r²SCAN run on LaAu2Cd2 in I4/mmm finished: c-axis resistivity–mean free path product = 14.06 10⁻¹⁶ Ω m²
r²SCAN run on TaPd₂P₂ in P-3m1, #164 finished: c-axis resistivity–mean free path product = 10.68 10⁻¹⁶ Ω m²